DFT results

Compound & Symmetry & Case & lab value & Method & Result \\
\hline
gallium phosphide (GaP) & - & - & smallest direct gap = 2.78 eV (298 K, at zone centre) & PBE0 & calculated smallest direct gap 3.167 eV \\
Ba3ZrTi2O9 & Pmm2 & at 2.5 GPa & - & r2SCAN & mean electron mass 0.83 electron masses \\
thallium monoselenide (TlSe) & I4/mcm & on the lattice of TlTe & unstrained TlSe (tetragonal, I4/mcm): band gap = 0.73 eV (single crystal, indirect, optical absorption) & PBE & calculated band gap 0.00 eV \\
Ni4AgCuSn2 & R-3m & - & - & PBE & volume 14.2 Å³ per atom \\